wurtzite AlN, Hf atom occupying an Al lattice site next to a Ti atom occupying an Al lattice site, spin-3/2 center with charge -1 and roughly C1 symmetry
functional: r2SCAN on HSE06 geometries
remark: the ground state is unsure
net spin on all the Al atoms: 0.36 electrons
net spin on all the Hf atoms: 0.48 electrons
net spin on all the N atoms: 0.55 electrons
net spin on all the Ti atoms: 1.61 electrons